DFT results

Task: estimate the GGA-PBEsol result for MgZn2O3 in Cc (-1.5% uniaxial strain along [001]).
Answer: hole mass (harmonic mean over directions) 0.736 m_e, energy relative to the unstrained cell 1.014 meV/atom and uniaxial stress, positive in tension -1.711 GPa

Task: estimate the PET-MAD-S 1.6 (machine-learned potential) result for In4B4As3Sb5 in Pmm2, #25.
Answer: formation energy 0.2 eV/atom

Task: estimate the GGA-PBEsol result for WMoO6 in I4/mmm, #139 (biaxially strained by -0.75% in the (100) plane).
Answer: energy relative to the unstrained cell 2.218 meV/atom and mean in-plane stress, positive in tension -3.018 GPa

Q: What does optB86b-vdW give for Cs4CdAsP in R3m, #160?
A: The theoretical band gap is 0.6 eV.